Q: What does transition-state theory on r2SCAN+rVV10 give for the reaction MoCl5 → MoCl5* (between the inhibitors) at a full inhibitor layer of FC6H4NH2 (bound by FC6H4NH2 → C6H5NF* + ½ H2; 2.7 per nm²) on clean W(110) (1.48 nm² supercell, gas pressure 10 Pa) (remark: not checked against measurements; each molecule is taken to wait as the bound ion; from a constrained structure, not a true saddle; the inhibitors move aside, over an unknown barrier; the top may be a constrained point on the way into the layer; with estimated vibrations)?
A: The base-10 logarithm of the reverse rate coefficient in s⁻¹ at 400 °C is -7.9 and the log10 of the reaction probability at 400 °C is -3.6.

Task: estimate the ωB97M-V//r2SCAN+rVV10 result for the reaction O-H* + MoO2Cl2 → O-MoO2Cl* + HCl at a full inhibitor layer of butylsilane (bound by SiH3(nBu) + H* → SiC4H11* + H2; 2.7 per nm²) on a-Al$_{2}$O$_{3}$ slab with 7.2 surface OH per nm² (supercell area of 1.11 nm²) (remark: not checked against measurements; one patch of a glass that a learned potential made; the slab has a lower form).
Answer: transition-state energy relative to the separated reactants -0.37 eV, activation barrier from the adsorbed state 0.46 eV, reaction energy to the adsorbed products, relative to the separated reactants -0.79 eV and E(separated products) − E(separated reactants) -0.34 eV

Q: What does transition-state theory on optB88-vdW//r2SCAN+rVV10 give for H2 adsorbed on methylated amorphous SiO2 (a model of SiOCH), with 2.8 Si-CH3 and 1.4 OH per nm², carrying the product of O-H* + CoCp(CO)2 → O-Co(CO)2* + CpH (1.45 nm² supercell, gas pressure 10 Pa) (remark: not checked against measurements; a structure isn't fully relaxed; one patch of a glass that a learned potential made; the slab may have a lower form)?
A: The log₁₀ of the equilibrium fractional surface coverage of the undissociated molecule at 250 °C, reactions excluded is -9.4.

Q: What does r2SCAN+rVV10 give for the reaction F* + HfCl4 → Cl* + HfFCl3 on amorphous HfO$_{2}$ bearing 6.7 fluorine atoms per square nanometer (supercell area of 1.19 nm²) (remark: one patch of a glass that a learned potential made; the slab has a lower form)?
A: The length of the new Cl-Hf bond in the product is 2.35 angstrom.

Q: What does transition-state theory on r2SCAN+rVV10 give for the reaction N-H* + Cu(hfac)2 → N-Cu(hfac)* + Hhfac (Cu(hfac)2 = bis(hexafluoroacetylacetonato)copper) on NH$_{2}$/NH-terminated amorphous Si$_{3}$N$_{4}$ (4.3 NH$_{2}$/nm², 4.3 NH/nm²) (2.33 nm² supercell, gas pressure 10 Pa) (remark: not checked against measurements; a lower, reacted state exists; its edge-sharing tetrahedra may be unusually reactive; one patch of a glass that a learned potential made; the slab has a lower form; with estimated vibrations)?
A: The Arrhenius activation energy for desorption of the gaseous product at 250 °C is 0.83 eV, the log₁₀ of the Arrhenius prefactor for desorption of the gaseous reaction product, in s⁻¹, at 250 °C is 17.9 and the log10 of the rate coefficient for desorption of the gaseous product in s⁻¹ at 250 °C is 9.9.

Task: estimate the r2SCAN+rVV10 result for triisobutylaluminium adsorbed on a full inhibitor layer of butanethiol (bound by BuSH → C4H9S* + ½ H2; 5.9 per nm²) on clean Mo(110) (supercell area of 1.54 nm²) (remark: not checked against measurements).
Answer: adsorption energy of the intact molecule, negative when bound -0.70 eV

Q: What does rev-vdW-DF2//r2SCAN+rVV10 give for the reaction [C7H8N]* + Ru(EtCp)2 → EtCp* + [C7H8N]Ru(EtCp) (Ru(EtCp)2 = bis(ethylcyclopentadienyl)ruthenium) at a full inhibitor layer of p-toluidine (bound by toluidine → C7H8N* + ½ H2; 4.0 per nm²) on bare Cu(111) (1.48 nm² cell) (remark: not checked against measurements; a surface atom is drawn up, over an unknown barrier)?
A: The E(separated products) − E(separated reactants) is 3.95 eV.

Task: estimate the rev-vdW-DF2//r2SCAN+rVV10 result for (cyclopentadienyl)tris(dimethylamido)zirconium adsorbed on a full inhibitor layer of aniline (bound by aniline → C6H6N* + ½ H2; 4.5 per nm²) on clean (100) surface of TiN (supercell area of 1.78 nm²) (remark: not checked against measurements; its electronic state is in doubt).
Answer: adsorption energy of the intact molecule, negative when bound -0.52 eV

Q: What does transition-state theory on r2SCAN+rVV10 give for the reaction SiH2(NEt2)2 → C8H21N2Si* + H* (by C-H scission; SiH2(NEt2)2 = bis(diethylamino)silane) at a full inhibitor layer of butanethiol (bound by BuSH → C4H9S* + ½ H2; 5.7 per nm²), less one molecule per cell, on clean Ru(0001) (1.57 nm² supercell, gas pressure 10 Pa) (remark: not checked against measurements; an unconfirmed saddle; with estimated vibrations)?
A: The log10 of the pre-exponential factor for the reaction from the adsorbed state in s⁻¹ at 250 °C is 11.4 and the log10 of the surface reaction rate constant relative to the adsorbed state, k in s⁻¹, T = 250 °C is 1.5.

Q: What does transition-state theory on HSE06-D3(BJ)//r2SCAN+rVV10 give for the reaction Ru(acac)2(CO)2 → RuC12H14O6* (in which the surface's Si-Si bond parts; Ru(acac)2(CO)2 = bis(acetylacetonato)dicarbonylruthenium) on Si(100)-(2×1), with one H on each dimer atom (2.36 nm² cell, gas at 10 Pa) (remark: r2SCAN+rVV10 missed its lab check on sticking probabilities; with estimated vibrations)?
A: The log10 of the net rate per site in s⁻¹ at 150 °C, for this reaction in the absence of competing ones is -23.0, the log10 of the net rate per site in s⁻¹ at 250 °C, for this reaction in the absence of competing ones is -19.0, the log10 of the net rate per site in s⁻¹ at 350 °C, for this reaction in the absence of competing ones is -16.2 and the log10 of the net rate per site in s⁻¹ at 450 °C, for this reaction in the absence of competing ones is -14.3.

Q: What does r2SCAN+rVV10 give for the reaction Mo(cht)(CO)3 → C10H7MoO3* + H* (by C-H scission; Mo(cht)(CO)3 = tricarbonyl(cycloheptatriene)molybdenum) on clean Co(0001) (supercell area of 0.84 nm²) (remark: this method missed its lab check on barriers; a higher saddle may lie on the way; a lower path may exist; crowded by its periodic images; other bonds change too)?
A: The activation barrier from the adsorbed state is 1.05 eV and the transition-state energy relative to the separated reactants is -1.83 eV.

Q: What does transition-state theory on rev-vdW-DF2//r2SCAN+rVV10 give for the reaction C2H3O2* + H2O → AcOH + OH* at a full inhibitor layer of acetic acid (bound by AcOH → C2H3O2* + H*; 3.2 per nm²) on clean C54-TiSi$_{2}$(001) surface (1.57 nm² supercell, gas pressure 10 Pa) (remark: r2SCAN+rVV10 missed its lab check on layers' densities and losses; includes a rearrangement of the surface; the slab has a lower form)?
A: The Arrhenius activation energy at 250 °C, relative to the adsorbed state is 0.55 eV and the log10 of the surface reaction rate constant relative to the adsorbed state, k in s⁻¹, T = 250 °C is 7.2.